Computed values

An O atom (bonded to 1 In and 2 Ga; 3.08 Å from the defect) at interstitial H (charge -1; as H on metal; nearest metals Zn at 1.7 Å, In at 1.9 Å, Zn at 3.0 Å, Ga at 3.3 Å and Ga at 3.5 Å) in underdense amorphous InGaZnO4 of density 5.53 g/cm³ was studied in HSE06 on r²SCAN geometries (remark: such values missed their lab check; a learned potential made the glass; usually not the lowest form at this charge), where its electric quadrupole coupling constant C_Q of the O-17 nucleus equals -4.84 MHz.